We ran r²SCAN+rVV10//rev-vdW-DF2 on CH2C* + O* → CHC* + OH* on Ru(10-11) (remark: the same calculation in rev-vdW-DF2 missed its lab check) and found that its activation barrier from the separately adsorbed reactants is 1.37 eV.